First-principles data

| Compound | Case | Method | Remark | per-cell gain in infrared absorption intensity, given as that of one equally tall line [km/mol] |
|---|---|---|---|---|
| Si(100)-(2×1) with the dangling bond of each dimer atom saturated by H | gain peak (mostly the symmetric C-H stretch of CH3 bonded to N) in the infrared difference spectrum (after less before, reacting groups only, field normal to the surface, 20 cm-1 line width) of the step Si-H* + HfCp(NMe2)3 → Si-Hf(C5H5)(NMe2)2* + HNMe2, cell covering 1.2 square nanometres | r2SCAN+rVV10 | not checked against measurements; this method's intensities are noisy on Si and Ge, and weak ones by twofold or more; the product may have lower forms | 50 |